| Formula | Symmetry | Case | Method | Remark | Result |
|---|---|---|---|---|---|
| In-Ga-Zn oxide (amorphous, 2:3:1 metal atomic ratio) | - | Ga atom (bonded to 4 O at 1.83 to 1.86 Å) (the 3rd highest in coupling of 3 such), defect-free, melt-quenched sample 7 | HSE06 on r²SCAN geometries | such values missed their lab check; a learned potential made the glass | ⁷¹Ga QCC (C_Q) -7.8 MHz |
| H added to a Si vacancy near the interface of amorphous SiO2 on amorphous InGaZnO4 | - | 1.8 Å deep in a-SiO2, measured from interface 1 | HSE06 | one site in one model; includes a wider rearrangement of the stack; a broken-symmetry spin state; not checked against measurements | Eb(H) at constant q = +2 (vs. free H atom, Eb > 0 means bound) 4.21 eV |
| binding of C2O4²⁻ to [Sn(C2O4)(H2O)2] in water to give [Sn(C2O4)2]²⁻ and 2 H2O | - | ligand, in any protonation state: oxalate | ωB97M-V/SMD//B3LYP-D4 with 12 explicit outer waters | this method missed its lab check; the method's mean absolute error on like measurements is 2.5 log units | log10 of the association constant at 25 °C 8.4; standard Gibbs free energy of reaction at 25 °C -48.2 kJ/mol |
| polar orthorhombic (Pca21) ZrO2 with Si on 3.12% of the cation sites and Ti on 3.12% of the cation sites | - | cell and ions relaxed to zero stress, single Zr30SiTiO64 SQS cell, single-domain state, 1 along the long axis, 3 along P measured from the fluorite phase | PBEsol | not checked against measurements; the polar phase is strongly distorted; functionals disagree widely | e33 -2.16 C m⁻² |
| monolayer GaSe-type InTe on a polar monolayer of α-In2Se3-type Ga2Se3 | - | √3×√3 on 2×2 cells, rotated by 30°, the polar layer strained to fit, the polar layer's dipole towards GaSe-type InTe, which lies on its fourfold side | r²SCAN+rVV10 | not checked against measurements | binding energy per area between adjacent layers 11.79 meV/Å²; vertical separation between the closest atomic planes of neighboring layers 3.690 Å; ΔV (vacuum above minus vacuum below) 1.282 V; electron transfer from the polar layer to GaSe-type InTe 0.85 ×10¹² cm⁻² |
| isolated Si atom on a single WS2 layer | - | - | rev-vdW-DF2 | the same calculation in r2SCAN+rVV10 missed its lab check on barriers; assumes that the spin changes freely along the path | activation energy for adatom hopping along the easiest direction 0.292 eV |
| atomic Br adsorbed on Al-terminated D023-ZrAl3(110) | - | - | optB88-vdW//rev-vdW-DF2 | the same calculation in rev-vdW-DF2 missed its lab check on binding energies | adsorption free energy in the harmonic approximation at 200 °C and 10 Pa -2.64 eV; adsorption free energy in the harmonic approximation at 300 °C and 10 Pa -2.43 eV; adsorption free energy in the harmonic approximation at 400 °C and 10 Pa -2.23 eV |
| untwisted (0°) bilayer of MgCl2 atop SnS2 under in-plane interlayer translation from AbC AbC to AbC BcA | - | stacking written from the bottom layer up, anion sites capitalized, lattice mismatch fully accommodated by strain | r²SCAN+rVV10 | not checked against measurements | sliding energy barrier from AbC BcA stacking 11.18 meV per unit cell; sliding barrier per area (out of AbC BcA stacking) 0.974 meV/Å²; sliding activation energy out of AbC AbC stacking 11.04 meV per unit cell; peak interlayer shear stress (out of AbC BcA stacking) 234 MPa |
| Rh(hfac)(CO)2* → Rh(hfac)(CO)* + CO* on Rh(111) + 10.2 Si/nm² | - | 1.57 nm² cell, hfac: hexafluoroacetylacetonate | rev-vdW-DF2 | this method missed its lab check on clean surfaces' barriers; the surface itself rearranges; the barrier may be too high, as the path starts above the reactants' lowest state | activation energy (Ea) relative to the adsorbed reactant state 1.19 eV |
| Zr in hcp Ru at the symmetric tilt grain boundary with boundary plane (11-22) and rotation axis [1-100] | - | solute concentration at the boundary of 1 atom/0.95 nm² | PBEsol | only its sign in r2SCAN was checked against measurements | free-surface minus interface segregation energy per solute atom (Rice-Wang, negative = embrittling), with the most stable site on either fracture surface -1.10 eV |
| rutile SnO2(110) fluorinated to a coverage of 9.3 F atoms/nm² | - | reaction Sn* + 4 F* + 2 H(Me2amd)(g) → Sn vacancy + SnF2(Me2amd)2(g) + 2 HF(g) (Me2amd = N,N'-dimethylacetamidinate) at a top Sn atom (originally bonded to 5 O and 1 F), 1.29 nm² supercell | HSE06-D3(BJ)//r²SCAN+rVV10 | r2SCAN+rVV10 missed its lab check on which materials etch; sensitive to the slab's thickness | ΔE_overall per atom removed 4.91 eV |
| Au | Fm-3m | Be migration by the vacancy mechanism, on Au's site, paired with a vacancy of Au | RPBE on r²SCAN geometries | not checked against measurements | 3D migration barrier 0.14 eV; highest saddle-point energy for solute jumps, relative to the most stable solute–vacancy pair 0.14 eV; solute–vacancy binding energy (positive = attractive) 0.11 eV |